DFT results

## La4IrO7 in C2/m
HSE06 results
size of the largest magnetic moment inside any iridium atomic sphere: 0.53 μB
size of the largest magnetic moment inside any oxygen atomic sphere: 0.22 μB

## CuY2Ge2O8 in Cm
HSE06 results
size of the largest magnetic moment inside any copper atomic sphere: 0.73 μB

## K2FeCl5·H2O in Pnma
HSE06 results
size of the largest magnetic moment inside any iron atomic sphere: 3.99 μB
size of the largest magnetic moment inside any chlorine atomic sphere: 0.11 μB
measured: ordered moment = 3.9 μB (for Fe, neutron powder diffraction)

## CuSr2Cl6 in P21/c
HSE06 results
size of the largest magnetic moment inside any copper atomic sphere: 0.67 μB